Computed values

Crystal; Symmetry; System; Method; Result
tetragonal PbTiO3; P4mm, no. 99; +1.6% (110) biaxial strain; PET-MAD-S 1.6 (machine-learned potential); "strain energy Es 3.629 meV atom⁻¹; direction-averaged in-plane stress σip (positive for tension) 2.698 GPa"
MnNi3O4; P2/m, no. 10; +2% (001) biaxial strain; DFT-PBEsol; "N(E) within ~0.4 eV of EF 0.416 states/eV per atom; strain energy Es 6.920 meV atom⁻¹; direction-averaged in-plane stress σip (positive for tension) 5.920 GPa"